## Cu$_{2}$Al(001) (space group I4$_{1}$/amd), slab thickness = 22.2 Å
r²SCAN results
mean nearest-neighbour distance: 2.551 angstrom
slab thickness between the outermost nuclei: 20.28 angstrom
minimum atomic pair distance r$_{min}$: 2.536 angstrom

## double perovskite Ca$_{2}$CrSbO$_{6}$(010), slab thickness = 11.0 Å
r²SCAN results
mean nearest-neighbour distance: 1.960 angstrom
slab thickness between the outermost nuclei: 10.47 angstrom
minimum atomic pair distance r$_{min}$: 1.674 angstrom